{"formula": "tetragonal titanium niobium telluride (Ti2Nb2Te)", "sg": "P4/nmm, tetragonal", "xc": "r2SCAN+rVV10", "remark": "the magnetic order is undecided", "net spin moment [Bohr magnetons per atom]": 0.00}
{"formula": "tetragonal copper zinc manganese telluride (Cu2ZnMn5Te8)", "sg": "P-4m2, tetragonal", "xc": "r2SCAN meta-GGA", "ρ [g/cm³]": 5.27, "energy relative to competing phases [meV/atom]": 51, "cohesion energy [eV per atom]": 3.15, "total density of states (TDOS) at E_F [per eV per atom]": 0.31}
{"formula": "tetragonal barium molybdenum fluoride (BaMoF8)", "sg": "P422, tetragonal", "case": "element: F", "xc": "an NMR calculation (GIPAW in r2SCAN-L)", "span Ω of the ¹⁹F chemical shielding tensor [ppm]": 363}
{"formula": "hexagonal intermetallic NaPd3Tl5", "sg": "P6/mmm, hexagonal", "case": "element: Na", "xc": "r2SCAN, harmonic", "r2SCAN wavenumber of the lowest Γ-point optical phonon (negative when imaginary) [cm^-1]": 29, "r2SCAN frequency of the highest-lying Γ phonon before the LO-TO correction [cm^-1]": 197, "r2SCAN frequency of the softest cell-doubling mode (imaginary shown as negative) [cm^-1]": -5, "highest frequency in the r²SCAN phonon dispersion [cm^-1]": 197}
{"formula": "monoclinic ordered Mg2.5Zn0.5Sb2", "sg": "Pm, monoclinic", "xc": "Boltzmann equation in r2SCAN", "off-diagonal share of the lattice thermal conductivity at 300 K from r2SCAN Boltzmann transport [%]": 24.85, "max-to-min anisotropy ratio of the phonon thermal conductivity at 300 K from r²SCAN BTE calculations": 1.65, "minimum over directions of the lattice thermal conductivity κ_l at 300 K from r2SCAN Boltzmann transport [W m⁻¹ K⁻¹]": 0.75, "⟨Γ/ω⟩ (phonon BTE, r2SCAN, 300 K) [%]": 7.09, "κ_l,avg (300 K, phonon BTE, r2SCAN) [W m⁻¹ K⁻¹]": 0.95}
{"formula": "cubic AgAlSe2 (silver aluminum diselenide)", "sg": "P213, cubic", "xc": "r2SCAN+rVV10", "ρ [g/cm³]": 4.98, "energy relative to competing phases [meV/atom]": 53, "cohesion energy [eV per atom]": 3.74, "lab value": "AgAlSe2 (chalcopyrite, I-42d): density = 5.07 g/cm³ (X-ray)"}
{"formula": "orthorhombic beryllium silicon nitride", "sg": "Pna21, orthorhombic", "case": "temperature: 300", "xc": "DFT (PBEsol)", "κ_lat,c (300 K, BTE, PBEsol) [W m⁻¹ K⁻¹]": 159.87}
{"formula": "tetragonal tin sulfide (Sn4S5)", "sg": "I4/m, tetragonal", "xc": "r2SCAN meta-GGA", "bulk elastic modulus [GPa]": 50}
{"formula": "Mg3VO4", "sg": "Pm-3m", "xc": "r2SCAN+U", "net spin moment [Bohr magnetons per atom]": 0.00}
{"formula": "Tc3N2", "sg": "R-3m", "case": "(10-17) surface", "xc": "r2SCAN meta-GGA", "work function [eV]": 4.63}
{"formula": "Ba2AgScO4", "sg": "P4/mmm", "xc": "r2SCAN meta-GGA", "mean atomic volume [Å3/atom]": 17.9}
{"formula": "trigonal lithium tin carbide (Li4SnC4)", "sg": "P-3m1, trigonal", "xc": "r2SCAN meta-GGA", "net spin moment [Bohr magnetons per atom]": 0.00}